Calculated properties

1. trigonal PdCaSeO6(11-20) slab (space group #149), 10.0-Å-thick slab: HISS calculated smallest direct gap 2.802 eV
2. marcasite-type osmium ditelluride(010) slab, 12.8-Å-thick slab: HSEsol calculated smallest direct gap 0.505 eV
3. orthorhombic Ga5NAs4(100) slab (space group #44), 5.8-Å-thick slab: HISS calculated smallest direct gap 1.571 eV
4. orthorhombic MoWSSe3 (space group #26): r²SCAN calculated smallest direct gap 1.465 eV